r2SCAN predicts that the (001) surface of HoAu2Zn9 [I41/amd] has a surface energy per unit area of 1.2 J m-2.
r2SCAN predicts that the Ga7PdAg8O16 (001) surface [C2/m, monoclinic] has a surface energy per unit area of 1.4 J m-2.
PBEsol predicts that the AlTi6Sb (201) surface [Pm-3, cubic] has a surface energy per unit area of 1.9 J m-2.
r2SCAN gives the gamma-Ge3N4 (100) surface a surface energy per unit area of 1.9 J m-2.
r2SCAN gives the GaPtZr4 (110) surface [I422, tetragonal] a surface energy per unit area of 1.9 J m-2.
r2SCAN gives the Ti4Zr12CdBa15O48 (100) surface [Cm, monoclinic] a surface energy per unit area of 1.1 J m-2.
r2SCAN gives the Sn16PbCd7Be8P32 (210) surface [P-4, tetragonal] a surface energy per unit area of 0.8 J m-2.
r2SCAN gives the GaMg2SbN4 (110) surface [Pc, monoclinic] (remark: may be polar) a surface energy per unit area of 1.6 J m-2.
r2SCAN gives the Al2Sr3O6 (10-10) surface [R32, rhombohedral] a surface energy per unit area of 1.2 J m-2.
r2SCAN predicts that the L21 AlNbCo2 (110) surface has a surface energy per unit area of 2.6 J m-2.
r2SCAN predicts that the SnZn2Zr (221) surface [P4/mmm, tetragonal] has a surface energy per unit area of 1.1 J m-2.
r2SCAN+rVV10 predicts that the WK2O4 (011) surface [Pnma, orthorhombic] has a surface energy per unit area of 0.4 J m-2.
PBEsol gives the (11-23) surface of Sr2Pb(AsO4)2 [R-3m] a surface energy per unit area of 0.6 J m-2.
r2SCAN gives the (11-20) surface of Ca4RuO6 [R-3c] a surface energy per unit area of 1.0 J m-2.
r2SCAN+rVV10 gives the (041) surface of AgZn2F5 [Cmcm] a surface energy per unit area of 0.6 J m-2.
r2SCAN gives the (111) surface of CuAu7 [Fm-3m] a surface energy per unit area of 0.9 J m-2.
r2SCAN gives the (111) surface of YNiGe2 [Cmcm] (no spin) a surface energy per unit area of 1.2 J m-2.
r2SCAN gives the GaNi4Fe3 (112) surface [I4/mmm, tetragonal] a surface energy per unit area of 2.2 J m-2.
r2SCAN+rVV10 predicts that the (101) surface of Mg2Cd2Te3Se [C2] has a surface energy per unit area of 0.4 J m-2.
r2SCAN predicts that the VNb2C2 (010) surface [C2/m, monoclinic] has a surface energy per unit area of 2.1 J m-2.
r2SCAN predicts that the (10-12) surface of WC-type HfS [P-6m2] has a surface energy per unit area of 1.7 J m-2.
r2SCAN+rVV10 gives the (01-15) surface of GaAlO3 [R32] a surface energy per unit area of 2.1 J m-2.
r2SCAN predicts that the Al2BaGe2 (11-20) surface [P-3m1, trigonal] has a surface energy per unit area of 0.7 J m-2.
r2SCAN+rVV10 gives the (101) surface of Ag2MgSiTe4 [I-4] a surface energy per unit area of 0.4 J m-2.